Calculated properties

compound, space group, functional, occupation n_4s per Ga atom, barycentre of the filled part of the Ga 4s band referenced to the valence band edge Ev [eV], occupation n_4p per Ga atom, barycentre of the filled part of the Ga 4p band referenced to the valence band edge Ev [eV], number of electrons in occupied 6d states per curium atom, occupied Cm 6d band center relative to the VBM [eV]
Sr2GaCmO5, "Fmmm, #69", r2SCAN meta-GGA, 0.5, -5.93, 0.8, -3.84, 1.2, -2.75